Simulation summary

| crystal | system | theory | directionally averaged hole effective mass (harmonic mean) [m_e] | E(ε) − E(0) [meV/atom] | avg. in-plane σ_2D (tension > 0) [N/m] |
|---|---|---|---|---|---|
| lead monoselenide (PbSe) | nanosheet, biaxial in-plane strain ε = -2% | GGA-PBEsol | 0.096 | 11.11 | -1.953 |